DFT results

compound & space group & case & theory & remark & result \\
\hline
thorium nitride fluoride (ThNF) & R$\bar{3}$m, #166 & V$_\text{N}$ & HSE06 & - & (3+/2+) CTL above the VBM 0.99 eV; (3+/2+) CTL below the CBM 2.30 eV \\
Rb$_{4}$Mg$_{3}$H$_{10}$ & Cmce, #64 & Cu$_\text{i}$ & HSE06 & further charges may be stable & (3+/+) CTL above the VBM 0.58 eV; (3+/+) CTL below the CBM 3.88 eV; (+/0) CTL above the VBM 3.48 eV; (+/0) CTL below the CBM 0.99 eV; (0/−) CTL above the VBM 3.60 eV; (0/−) CTL below the CBM 0.86 eV \\
α-magnesium pyrovanadate & - & O$_\text{i}$ & r²SCAN with HSE06 band edges & - & (2+/0) CTL above the VBM 1.74 eV; (2+/0) CTL below the CBM 3.05 eV; (0/2−) CTL above the VBM 3.19 eV; (0/2−) CTL below the CBM 1.60 eV \\
MgAl$_{2}$SiN$_{4}$ & I$\bar{4}$2m, #121 & H$_\text{i}$ & r²SCAN with HSE06 band edges & - & (+/−) CTL above the VBM 3.25 eV; (+/−) CTL below the CBM 1.24 eV \\